First-principles data

Compound  System  Functional  Peak retarding force on the recoiling hydrogen atom [eV/Å]  H rise at F_max [angstrom]  Trajectory angle to the surface normal upon detachment of the hydrogen [deg]  in-plane E_k of the H recoil as it escapes the surface [eV]  E_kin of the slab at the instant the ejected H clears the surface [eV]  max atomic displacement (slab atoms, at the time of H escape) [angstrom]
(100)-oriented Ge slab with a 2×1 reconstruction and every dimer atom singly terminated by H  recoil ejection of H from the surface, kick 50° from the outward normal at a random open azimuth to the H atom, which has 1 H-Ge bond to the surface and is outermost, 1.28 nm² cell at 0 K, one trajectory after a recoil of 3.892 eV  r2SCAN molecular dynamics  2.29  0.33  73  0.67  0.01  0.09
hydroxylated β-Ga2O3(010), with 5.8 terminal OH and 5.8 bridging OH per nm²  recoil ejection of H from the surface, kick along the outward normal to the H atom, which has 1 H-O bond to the surface and is outermost, 1.37 nm² cell at 0 K, one trajectory after a recoil of 5.703 eV  r2SCAN molecular dynamics  6.04  0.35  17  0.02  0.10  0.33
2×1 reconstructed Si₀.₅Ge₀.₅(100) surface, each dimer atom bearing one H, with O added at a density of 13.1 per square nanometre  recoil ejection of H from the surface, kick along the outward normal to the H atom, which has 1 H-O bond to the surface and is outermost, 1.22 nm² cell at 0 K, one trajectory after a recoil of 6.822 eV  r2SCAN molecular dynamics  5.73  0.96  77  1.28  0.27  0.16